Computed values

Within ωB97M-V/SMD//B3LYP-D4 with 12 explicit outer waters, the ligand exchange [WO(O2)(OH)2(H2O)2] + H2O2 → [WO(O2)2(H2O)2] + 2 H2O in water (ligand, in any protonation state: peroxide) (remark: not checked against measurements, and ωB97M-V/SMD's mean absolute error on binding constants is 1.8 log units) is found to have a log Keq at 25 °C of 2.9 and a standard Gibbs free energy change for the reaction at 25 °C of -16.6 kJ mol⁻¹. An O atom (bonded to 1 In, 1 Ga and 2 Zn; 3.91 Å from the defect) at interstitial H (charge +1; as a hydroxyl; nearest metals Zn at 2.2 Å, Zn at 2.4 Å, Zn at 2.7 Å, In at 2.7 Å and In at 2.9 Å) in am-InGaZnO4 was studied in HSE06 on r2SCAN geometries (remark: such values missed their lab check; a learned potential made the glass), where its ¹⁷O C_Q equals -1.36 MHz. Within PW6B95-D3(BJ)//ωB97X-D3(BJ), the abstraction In(CH3)3(g) + CH3(g) → In(CH2)(CH3)2(g) + CH4(g) (remark: the same calculation in ωB97M-V missed its lab check on activation energies) is found to have a 298 K activation enthalpy for the doublet channel measured from the separated-reactant asymptote of 39.5 kJ mol⁻¹. A C atom (in C2H5S; bonded to 2 H, C and S) of the adsorbed product of the step OH* + EtSH → SEt* + H2O on In2O3(111) (bixbyite, hydroxylated, bridging OH: 3.4 nm⁻²) (coverage 0.56 per nm²) was studied in r2SCAN on r2SCAN+rVV10 geometries (remark: the product may have lower forms), where its Bader atomic charge q(C) in the electronic ground state equals -0.04 e, its Bader charge of C with the core hole (hole charge included) equals -1.06 e and its adsorbate's uptake of Bader electrons in response to core ionisation (overstates the charge transfer) equals 0.24. Within r2SCAN meta-GGA, an In atom (with a share of the trapped electrons; neighbours O at 2.16, 2.23, 2.32 and 2.35 Å; nearest metal Ga at 2.79 Å; 4.42 Å from the defect) at interstitial H (charge -1; as a hydroxyl; nearest metals Zn at 2.5 Å, Zn at 2.5 Å, Zn at 2.5 Å, Ga at 3.2 Å and Ga at 3.2 Å) in amorphous In-Ga-Zn oxide (In:Ga:Zn = 1:2:1) (remark: such values missed their lab check, which had only other elements; a learned potential made the glass; metals trap two of the electrons, and in HSE06 such forms are almost never as stable as charge +1; includes a lasting rearrangement of the glass) is found to have a ¹¹⁵In NQCC (C_Q) of -263 MHz and a ηQ of 0.83. gaseous GeMe3(CH2Ph) was studied in PBE0-D3(BJ), where its dipole moment equals 0.75 D, its E(HOMO) equals -6.50 eV, its calculated H-L gap equals 6.22 eV, its zero-point vibrational energy equals 600.7 kJ mol⁻¹, its S°(298 K) equals 484 J/(mol K) and its calculated harmonic wavenumber of the strongest IR absorption band equals 835 1/cm. the reaction CH3C(CH3)NCHC* → CH3C(CH2)NCHC* + H* on Si-terminated CoSi2(111) was studied in r2SCAN+rVV10//rev-vdW-DF2 (remark: the same calculation in rev-vdW-DF2 missed its lab check), where its Ea from the adsorbed reactant equals 0.78 eV. Within r2SCAN + Boltzmann transport with a constant mean free path, LuPtP in P-6m2 (r2SCAN structure) (remark: not checked against measurements; the lattice has imaginary phonons at 295 K in one or more functionals) is found to have an orbital contribution to the transverse MR ratio (3-axis avg., B·λ = 100 T·nm) of 0.21 %, an orbital contribution to the transverse MR ratio (3-axis avg., B·λ = 1000 T·nm) of 11 %, an orbital Δρ∥/ρ0 averaged over three axes at Bℓ = 100 T·nm of 0.032 % and an orbital Δρ∥/ρ0 averaged over three axes at Bℓ = 1000 T·nm of 2.0 %.